r2SCAN+rVV10 with independent particles and r2SCAN+rVV10's gap, at 2000 nm run on orthorhombic KTlTe3 (Imm2), gap: own, wavelength: 2000, thickness: 500 finished: refractive index n at 2000 nm (below the direct band gap) = 4.27, birefringence at 2000 nm (if below the direct band gap) = 2.163